Simulation summary

crystal, symmetry, method, remark, result
YWN3, "R3c, #161", r²SCAN, signs depend on the cell's orientation, linear electrooptic coefficient r33 (electronic only) 4.14 pm/V; linear electrooptic coefficient r51 (electronic only) 0.96 pm/V; linear electrooptic coefficient r13 (electronic only) 0.73 pm/V; linear electrooptic coefficient r22 (electronic only) 0.07 pm/V
GaAl4P5, "Imm2, #44", r²SCAN, -, electronic part of the relative permittivity (εel) 7.71; ε_ionic 2.16; real part of the refractive index 2.78; birefringence Δn 0.004; below-gap reflectance 0.221; αel 33.8 Å³ per formula unit